compound & space group & case & theory & remark & result \\
\hline
gaseous TaF5(NCMe) & - & name: (acetonitrile)pentafluorotantalum & binary-encounter-Bethe (BEB) theory on Hartree-Fock orbitals with an ωB97M-V threshold & not checked against measurements; its ionization threshold is unsure & electron-impact ionization rate coefficient (Maxwellian electrons, kT = 2 eV) 2.5e-17 m³/s; electron-impact ionization rate coefficient (Maxwellian electrons, kT = 3 eV) 4.6e-16 m³/s \\
Ge(110) surface with all other sites capped by H & - & band of the symmetric B-H stretch of BH2 bonded to two Ge (one mode per cell) at the reacting site after the step B2H6(g) → BH3* + BH3(g) (at two bonded surface atoms (bare Ge and bare Ge)), 1.4 nm² surface cell & DFT (PBEsol) & the product may have lower forms & harmonic wavenumber 2471 cm-1 \\
amorphous ternary oxide containing gallium and zinc in a mole ratio of 5 to 1 & - & O atom (bonded to 2 Ga and 1 Zn; 3.46 Å from the defect) at an O vacancy (charge 0; the missing O was bonded to 1 Ga and 2 Zn; nearest metals Ga at 1.5 Å, Zn at 1.6 Å, Zn at 2.5 Å, Ga at 3.2 Å and Ga at 3.5 Å) & r2SCAN meta-GGA & not checked against measurements; a learned potential made the glass; with the core hole its sign may differ & initial-state O 1s binding-energy shift (relative to its element's mean in the defect-free film) -0.58 eV; initial-state O 1s binding-energy shift (relative to the same atom without the defect) -0.05 eV \\
bare bixbyite In2O3(111) & - & ligand transfer O* + MoF6 → O-MoF5* + F*, which hands F to a top In atom (originally bonded to 5 O), 1.78 nm² cell & r2SCAN+rVV10 & - & Bader charge of the reacting In atom at the transition state 1.98 e; Bader charge of the reacting O atom at the transition state -1.06 e; Bader charge of the reacting Mo atom at the transition state 3.11 e; Bader charge of the reacting F atom at the transition state -0.76 e \\
Rh_i in amorphous Si$_{2}$N$_{2}$O & - & in charge state 0, mean value across supercells & r2SCAN meta-GGA & not checked against measurements; a learned potential made the glass; the guest binds to a flaw of the glass in some cells; a lower path may be missing & barrier to migrate 10 Å from its lowest site 2.42 eV \\
In-Ga-Zn oxide (amorphous, 5:1:6 metal atomic ratio) & - & In atom (neighbours O at 2.17, 2.18, 2.19, 2.21 and 2.31 Å; nearest metal Ga at 2.91 Å; 2.02 Å from the defect) at an O vacancy holding one H (charge 0; as H on metal; the missing O was bonded to 1 In, 1 Ga and 2 Zn; nearest metals Ga at 1.6 Å, In at 2.0 Å, Zn at 2.6 Å, Zn at 2.7 Å and Zn at 2.7 Å) & LAK on r2SCAN geometries & a learned potential made the glass; it may ionize in a larger cell; this form is never the stable one in HSE06 & net s spin on the atom (in its PAW sphere) 0.057 electrons; net p spin on the atom (in its PAW sphere) 0.050 electrons; net d spin on the atom (in its PAW sphere) 0.010 electrons \\
H interstitial in amorphous Sn-Zn-O (Sn:Zn = 1:2) & - & site-averaged & r2SCAN meta-GGA & a learned potential made the glass; not checked against measurements; only 6 of 18 sites gave a value; in r2SCAN it would probably ionise first at some sites & lowest single-hop barrier (charge -1, from H on metal to a hydroxyl) 0.81 eV \\
decomposition of surface-bound N$_{2}$O to surface-bound N$_{2}$ and O on Ru(0001) with 2.9 coadsorbed PF$_{3}$ per nm² & - & supercell area of 1.02 nm² & harmonic transition-state theory on r2SCAN+rVV10//rev-vdW-DF2 & the same calculation in rev-vdW-DF2 missed its lab check on clean surfaces' barriers & log10 of the forward rate constant in s⁻¹ (200 °C) 11.3; log10 of the forward rate constant in s⁻¹ (300 °C) 11.6; log10 of the forward rate constant in s⁻¹ (400 °C) 11.7; log10 of the backward rate constant in s⁻¹ (300 °C, per site at unit coverages) -15.4; log10 of the reaction probability per collision from the gas (300 °C, if the layer doesn't block it) 0.0 \\
bare Al(111) & - & ordered monolayer of the alkyne C14H26 (R-C≡CH → RCC* + ½ H2, R = dodecyl), 3.63 molecules per nm², 1 per cell & optB88-vdW on rev-vdW-DF2 geometries & not checked against measurements; a thicker slab binds a little more weakly & reaction energy per molecule (from the uncoated surface and the gas, negative if favourable) -1.90 eV \\
rutile titania & P4$_{2}$/mnm, #136 & Pt-on-Ti substitution (PtTi), charge +2, spin 1, about C1 symmetry, nucleus: O with 3 Ti at 1.92 to 1.99 Å, 2.77 Å from the atom with the most spin, mean of 2 alike & DD-PBE0 on HSE06 geometries & the sign means little, as η is near 1 & quadrupole coupling eQVzz/h of ¹⁷O 1.23 MHz \\
wurtzite ZnO & P63mc & Ag on Zn's site next to N on O's site, charge +1, spin 1/2, about Cs symmetry, nucleus: Zn with 3 O at 1.94 to 1.96 Å, 3.09 Å from the atom with the most spin, mean of 2 alike & DD-PBE0 on HSE06 geometries & this charge is never the stable one; the ground state is unsure; the isotropic part lacks core polarization & isotropic ⁶⁷Zn hyperfine coupling a -57.6 MHz; axial ⁶⁷Zn hyperfine coupling b (A∥ = a + 2b) -3.91 MHz \\
gas-phase ligand exchange NiCl2 + Al(N(CH3)2)3 → Ni(N(CH3)2)Cl + Al(N(CH3)2)2Cl & - & - & PBE0-D3(BJ)//ωB97X-D3(BJ) & not checked against measurements & reaction enthalpy at 298 K -31.8 kJ/mol \\
diamond (carbon) & - & O–B defect pair (OC–BC), charge 0, spin 1/2, about Cs symmetry, nucleus: C with 4 C at 1.53 to 1.55 Å, 2.32 Å from the atom with the most spin, mean of 2 alike & DD-PBE0 on HSE06 geometries & - & isotropic ¹³C hyperfine coupling a 40.9 MHz; axial ¹³C hyperfine coupling b (A∥ = a + 2b) 4.57 MHz; net spin on the atom (in its Voronoi cell) 0.039 electrons \\
the reaction TiBr4* → TiBr3* + Br* on Al-terminated Al3Ti(110) precovered with 7.1 CH3 per nm² & - & 1.4 nm² cell & optB88-vdW//rev-vdW-DF2 & the same calculation in rev-vdW-DF2 missed its lab check on clean surfaces' barriers; the layer has a lower arrangement that the search missed; the search may have missed a lower arrangement of the layer; the layer is metastable; getting through the layer probably has a higher barrier & energy of the transition state relative to the gas-phase reactant 0.85 eV \\
hydroxylated α-cristobalite SiO$_{2}$(101) (single silanols, 4.9 OH/nm²) & - & reaction O-Ta(NMe2)4* + H2O2 → O-Ta(NMe2)3(OOH)* + HNMe2 (co-reactant's ligand exchange; following O-H* + Ta(NMe2)5 → O-Ta(NMe2)4* + HNMe2; the grafted Ta is bonded to one O of the surface), cell area 1.63 nm² & rev-vdW-DF2//r2SCAN+rVV10 & r2SCAN+rVV10 missed its lab check on barriers; a lower path may exist & activation barrier (from the adsorbed state) 0.34 eV; transition-state energy (relative to the separated reactants) -0.39 eV; reverse barrier (from the adsorbed products) 1.26 eV; overall barrier (largest rise from any state to a later one, desorption included) 1.20 eV \\
a Si dangling bond (backed by two Si and one O) with added Br near the interface of SiO2 on Si0.75Ge0.25(001) strained to Si & - & 0.8 Å into the Si0.75Ge0.25 from interface 2 & r2SCAN meta-GGA & one site in one model; the site was built around H, so may be tight; a lower structure may be missing; not checked against measurements & passivation reaction energy (negative if exothermic) exchanging atoms with Br2 molecules (Fermi level at mid-gap of Si0.75Ge0.25) -0.51 eV; passivation reaction energy (negative if exothermic) from HBr, releasing 1/2 H2 (Fermi level at mid-gap of Si0.75Ge0.25) 0.02 eV \\
surface reaction cyclo[C(CH$_{3}$)(SiI$_{2}$)CHCHCHCH]* → (MeCp)* + SiI$_{2}$* over Si-terminated HfSi(210), axis setting b < c < a & - & - & optB88-vdW//rev-vdW-DF2 & not checked against measurements & reaction energy (each species adsorbed separately) -0.62 eV \\
Ru solute at the Σ9 (114)[1$\bar{1}$0] STGB in fcc Cu & - & areal solute density 0.92 atoms/nm² & RPBE & the same calculation in r2SCAN missed its lab check; a lower structure may exist & segregation energy from its most stable site in bulk Cu (negative if bound) (most stable site) -0.11 eV \\
aluminum nitride & - & Y–Sc defect pair (YAl–ScAl), defect charge -1, electron spin 1/2, point symmetry ~C1 & HSE06 hybrid DFT & - & net spin on all the Al atoms 0.20 electrons; net spin on all the N atoms 0.24 electrons; net spin on all the Sc atoms 0.34 electrons; net spin on all the Y atoms 0.21 electrons \\
In-Ga-Zn oxide (amorphous, 1:3:2 metal atomic ratio) & - & O atom (of a hydroxyl; neighbours Zn at 2.06 Å (which has 4 O), Ga at 2.07 Å (6 O), In at 2.50 Å (4 O); H at 0.971 Å; 0.97 Å from the defect) at interstitial H (charge -1; as a hydroxyl; nearest metals Ga at 2.4 Å, Zn at 2.5 Å, In at 2.6 Å, Zn at 2.8 Å and Zn at 2.8 Å) & HSE06 on r2SCAN geometries & such values missed their lab check; a learned potential made the glass; metals trap two of the electrons, and in HSE06 such forms are almost never as stable as charge +1 & quadrupole coupling C_Q of ¹⁷O -6.12 MHz; field-gradient asymmetry η 0.60 \\
adsorbed MoF$_{6}$ on tetragonal MoSi$_{2}$(112) (Si termination, 14.5 F/nm² preadsorbed) & - & supercell area of 1.24 nm² & optB88-vdW//rev-vdW-DF2 & the same calculation in rev-vdW-DF2 missed its lab check on clean surfaces; the surface itself rearranges; the layer rearranges into a lower form than its reference; it may split as it lands; a ligand has nearly left the adsorbed molecule; the layer has a lower arrangement that the search missed; may include a further rebuilding of the surface & change in adsorption energy from the clean surface (positive if weaker) 1.89 eV \\
aqueous Ga-O scission with H$_{3}$PO$_{4}$ as the etching species (GaF$_{2}$(H$_{2}$O)-OGa(OH)$_{2}$(H$_{2}$O) cluster for Ga$_{2}$O$_{3}$) & - & microsolvated by 3 extra waters, 1 mol/L etchant, metal binds the entering ligand first & PBE0-D3(BJ)/SMD//B3LYP-D4 & this method missed its lab check; the metal has fewer neighbors than in many solids, so may react far more easily than its film; the metal may hold too few waters; ωB97M-V's barriers on metals are below measured ones; forms with a further bridge, which can be much lower, were left out & Gibbs energy barrier at 25 °C (largest rise from the reactants or any minimum reached first) 32.4 kJ/mol; log10 of the Eyring rate per bond in s⁻¹ (25 °C, 1 mol/L of etchant) 7.1 \\
adsorbate-free Rh(111) & - & surface Rh atom (bonded to H and 9 Rh; level with the adsorbate-free surface's top heavy atom; one of 2 alike) beside reacted MeSH (split into CH3S (on Rh) and H (on Rh)), surface coverage 1.01 nm⁻² & r2SCAN ΔSCF on r2SCAN+rVV10 geometries & its lab check passed, but had no case like this; other products may be lower & core-level Rh 3d5/2 binding energy (from the Fermi level, calibrated to one measured line) 306.82 eV; core-level Rh 3d5/2 binding-energy shift (relative to the substrate's own line) -0.40 eV; initial-state part of the Rh 3d5/2 shift (relative to the substrate's own line) -0.45 eV; final-state (screening) part of the Rh 3d5/2 shift (relative to the substrate's own line) 0.05 eV \\
amorphous ternary oxide containing indium and gallium in a mole ratio of 3 to 1 & - & 54 In atoms, pristine structure from quench run 5 & LAK on r2SCAN geometries & such values missed their lab check, which had only other elements; a learned potential made the glass & mean size of the quadrupole coupling C_Q of ¹¹⁵In (over all) 193 MHz; mean size of the quadrupole coupling C_Q of ¹¹⁵In (over the 16 bonded to 5 O) 211 MHz; mean size of the quadrupole coupling C_Q of ¹¹⁵In (over the 34 bonded to 6 O) 185 MHz; mean size of the quadrupole coupling C_Q of ¹¹⁵In (over the 3 bonded to 7 O) 147 MHz \\